Simulation summary

At the HISS level, PdFe2Cu2Ni2 (P-1) (remark: doubtful: it includes the strain energy of another functional's geometry) shows an energy of mixing from PdCu4Ni2 and PdFe4Ni2 in the P-1 structure of -118.8 meV/atom.